Calculated properties

1. ScCoPd₂ (1 0 1) surface (P4/mmm, No. 123): PBEsol surface energy 2.02 J/m2
2. TiSi₂O₅ (P1, No. 1): r2SCAN+U (remark: the magnetic order is undecided) largest atomic moment 0.69 μB, magnetisation 0.11 T, lead of parallel spins over the best other order 0.0 meV per magnetic atom